Simulation summary

GGA-PBE run on FeO3Sc in R32, no. 155, neutral scandium vacancy, 40-atom cell finished: cell spin magnetic moment = 3 Bohr magnetons, maximum spin magnetic moment on a single atom = 3.965 Bohr magnetons
GGA-PBE run on AlCuInMn in P4mm, no. 99, (110)-oriented surface, 8.4 Å film finished: surface energy per unit area = 0.92 J/m2
optB88-vdW run on ordered Ge0.5Si2.5N4 in Pm, no. 6, neutral nitrogen vacancy (site 8 of 8), 28-atom cell (remark: doubtful: the k-mesh, or the interpolation on it, may be too coarse) finished: cell spin magnetic moment = 0.457 Bohr magnetons
r2SCAN+D3(BJ) run on BiSbTe3 in R3m, no. 160 finished: calculated bandgap energy = 0.25 eV